First-principles data

unsupported 6-cation-layer (001) slab cleaved from ferroelectric o-ZrO2 (Pca21), polar axis [001], coverage of 4 H2O per 27 Å² on each face, with 1 H⁺ per 27 Å² shifted from the positive face to the negative face by HSE06 on r²SCAN+rVV10 geometries (remark: not checked against measurements; rough, as the bare film leaves this phase) → reaction energy per cell of the bare film taking up H2O (negative when exothermic) -7.264 eV
unsupported 6-cation-layer (001) slab cleaved from ferroelectric o-HfO2 (Pca21), 1 H2O added per 26 Å² cell on each of the two surfaces, polar c axis, (+) and (−) faces those of the as-cut slab by LDA on r²SCAN+rVV10 geometries (remark: the same calculation in r2SCAN+rVV10 missed its lab check; the film left that phase as it relaxed, and what it became depends on the search; rough, as the bare film leaves this phase) → average adsorption energy E_ads per H2O molecule, referenced to the clean slab (negative if favourable) -2.012 eV
unsupported 8-cation-layer (011) slab cleaved from ferroelectric o-Hf0.5Zr0.5O2 (Pca21), polar axis c, Hf and Zr in alternate planes, with 1 × (O replaced by N on the positive face and H⁺ added on the negative face) per 37 Å² cell by LDA on r²SCAN+rVV10 geometries (remark: not checked against measurements; rough, as the bare film leaves this phase) → ΔE_rxn per surface charge pair for bare slab + NH3 → modified slab + H2O 1.974 eV